Computed values

RPBE gives Pd diffusion along the coincident-site Ir(111)/SiO2(0001) heterointerface (O-terminated α-quartz SiO2) (matched at 13:4 surface cells, rotated by 13.9°, SiO2 strained by -0.4% and -0.4%) (remark: the same calculation in r2SCAN missed its lab check; an idealized interface) a migration energy of the Pd–vacancy pair on Ir sites along [-101] of 3.05 eV, a migration energy of the Pd–vacancy pair on Ir sites along [1-21] of 3.05 eV, an Em of the Pd interstitial/interstitialcy along [-101] of 1.74 eV and an Em of the Pd interstitial/interstitialcy along [1-21] of 1.74 eV.